Computed values

## free-standing (100)-cut slab of Pbca TiO<sub>2</sub> (brookite) containing 6 layers of metal atoms, indexed on a 9.2 × 5.4 × 5.1 Å cell, with 4 H2O taken up on each face per 28 Å² cell
r²SCAN+rVV10 results
remark: not checked against measurements; these methods wrongly put other TiO2 phases below rutile
energy relative to the bulk rutile (P42/mnm) phase and free H2O at 0 K: -317.1 meV per cation
energy of the crystal that it was cut from relative to the bulk rutile (P42/mnm) phase: -15.8 meV per cation